Calculated properties

The (001) surface plane of tetragonal strontium molybdate(VI) (6.1 Å film) was studied in PBE0@PBE, where its calculated band gap equals 6.39 eV.
Hf$_{3}$CN$_{2}$ in P2$_{1}$/m was studied in PBEsol, where its density of states N(E) averaged over approximately E$_{F}$ ± 0.4 eV equals 0.252 states/eV per atom.
Within PBEsol, the (010) surface of gamma-TeO2 in P212121 (7.7 Å film) is found to have an electron affinity χ of 2.96 eV.
Mn$_{2}$GaSi in Pmn2$_{1}$ was studied in PBE (remark: doubtful), where its total magnetic moment per atom equals 1.06 Bohr magnetons per atom.
Within PBEsol, the (10$\bar{1}$0) surface plane of sudburyite (palladium monoantimonide) in P6$_{3}$/mmc (10.6 Å film) is found to have a nearest-neighbor distance averaged over all atoms of 2.683 Å, a slab thickness d between the centres of the outermost atoms of 9.037 Å and a shortest interatomic contact of 2.670 Å.
Within SevenNet-l3i5+D3(BJ) (machine-learned potential), an atomically thin sheet of GaNbS$_{2}$Se$_{2}$ in Pm (2 layers) is found to have a cleaving energy of 0.46 J m-2.
The (010) surface plane of C54 titanium disilicide in Fddd (8.3 Å film) was studied in AM05, where its density of states N(E) averaged over approximately E$_{F}$ ± 0.2 eV equals 0.548 states/eV per atom.
Within PET-OMAD-S (machine-learned potential), the (110) surface of zinc-blende SiGe in F-43m (9.8 Å film, hydrogen-capped) is found to have a surface energy referenced to the bulk and molecular H$_{2}$ of 0.228 J m-2.
Within PBE+D3(BJ), CeLaTeI$_{2}$ in R3m is found to have a lattice parameter along the a axis of 4.397 Å, a c-axis length of 32.65 Å, a ρ$_{calc}$ of 6.019 g cm⁻³, a nearest-neighbor distance averaged over all atoms of 3.163 Å and an average interlayer spacing of 10.88 Å.
A neutral B vacancy (site 1 of 3) in hP12-WB2 in P63/mmc (48-atom cell, B-rich) was studied in r²SCAN, where its E$_{f}$ equals 2.58 eV.
Cd$_{2}$Zn$_{2}$S$_{3}$Se in Pm was studied in HSE06@PBE, where its calculated largest energy gap near the Fermi level equals 2.199 eV and its calculated HOMO-LUMO gap equals 2.199 eV.
Within PBEsol, Pd substituting for Ni in rammelsbergite (NiAs2) in Pnnm (1 in 8) is found to have an energy of substitution of 0.00 eV.